Simulation summary

formula	space group	case	method	remark	result
Nb2 Pd3 Se8	Pbam	V_Se, Wyckoff site 4h, x = 0.07, y = 0.38, z = 0.5	r2SCAN with HSE06 band edges	-	N_unpaired (q = +1) 1; N_unpaired (q = 0) 0.00
Mg1 Na6 S4	P6_3mc	F_S, Wyckoff 6c, x = 0.19, y = 0.81, z = 0.6, in the chemical potential limit that most favors the defect	r2SCAN with HSE06 band edges	-	defect formation energy at the valence band maximum (q = +1) -1.71 eV
corundum-type Mg4Ta2O9	P-3c1	Al on Mg's site, site 4d at 1/3 2/3 0.31	DFT-HSE06	further charges may be stable	ZPL position for hole capture by a center of charge 0 5.35 eV; relaxation energy for hole capture in charge state 0 1.28 eV; average vibrational quantum for hole capture by a center of charge 0 73 meV; lower bound on the Huang–Rhys factor S for hole capture in charge state 0 17.6; classical barrier ΔE_b for non-radiative hole capture in the 0 charge state 3.25 eV; PL peak position for radiative hole capture by the 0 charge state 4.08 eV
Ru4Si3	Pnma	(100) surface, ending in Ru (out of Ru3Si) over Ru (out of Ru3Si), Si, half a plane of Ru2Si2, Ru2Si (out of Ru3Si), Ru2Si (out of Ru3Si) and Si	DFT-r2SCAN	-	displacement of surface ruthenium atoms away from the middle of the slab -0.17 angstrom
S2 Sr1	I4/mcm	F_S, defect formation energy minimized over growth conditions	r2SCAN with HSE06 band edges	further charges may be stable	defect formation energy with E_F halfway between the VBM and CBM 1.03 eV
Ga4 Ge1 Sb2 Te1	I-42m	Ge_Sb, defect formation energy minimized over growth conditions	r2SCAN+rVV10 with HSE06 band edges	-	defect formation energy with E_F halfway between the VBM and CBM -0.09 eV
Ba2 Bi2 Zn1	Ibam	Zn_Bi	r2SCAN+rVV10 with HSE06 band edges	-	no-phonon line energy for electron trapping by the defect in charge state +1 0.29 eV; reorganisation energy λ for electron capture by a centre of charge +1 0.17 eV; mean phonon energy of the q → q − 1 electron-capture transition with q = +1 11 meV; lower limit on the Huang–Rhys factor for electron capture by a center of charge +1 15.2; classical barrier for nonradiative electron capture in the +1 charge state 0.02 eV
Ba2 Mg1 O7 Si2	C2/c	Gd_Ba	r2SCAN with HSE06 band edges	further charges may be stable	non-4f unpaired-electron count for net charge +1 0.00; non-4f unpaired-electron count for net charge 0 1